| Compound | Symmetry | Case | measured | Method | Result |
|---|---|---|---|---|---|
| TiNiZn$_{2}$(100) surface | F$\bar{4}$3m | NM calculation | - | r2SCAN | surface energy per unit area 2.0 J/m² |
| Na2ZrO3 | C2/c | - | Na2ZrO3 (hexagonal): density 4 g/cm³ | HSE06 | calculated min. direct gap 5.53 eV; calculated band gap including spin-orbit coupling 5.43 eV; volumetric mass density 4.24 g/cm^3; energy relative to competing phases 52 meV per atom |